Computed values

With DFT-r2SCAN, we obtain for Li2Se2BiPS2 (Pm) (remark: doubtful: it includes the strain energy of another functional's geometry) a ΔEf of -0.7 eV atom⁻¹.
With DFT-HSE06, we obtain for MgLaNi2Ga2 (#164) (remark: doubtful: it includes the strain energy of another functional's geometry) a ΔEf of -0.5 eV atom⁻¹.